DFT results

Compound	Case	Functional	Remark	Transition level above valence band of amorphous InGaZn4O7 (0/-1) [eV]	Transition level below conduction band of amorphous InGaZn4O7 (0/-1) [eV]	Transition level above valence band of amorphous HfO2 (0/-1) [eV]	Transition level below conduction band of amorphous HfO2 (0/-1) [eV]
interstitial O near the interface of amorphous HfO2 on amorphous InGaZn4O7	4.0 Å into the amorphous InGaZn4O7 from interface 2, bonded to 1 O at charge +2, bonded to 4 Zn at charge -2	HSE06	one site in one model; a metastable level; the glass itself may hold the carrier; this method missed its lab check	2.14	0.34	2.17	3.39